orthorhombic RhSn2 (Cmce), (001) slab, a half-occupied layer of Sn termination above Sn
functional: DFT (r2SCAN)
change in distance of the outermost Sn atoms from the slab midplane on relaxation: -0.16 Å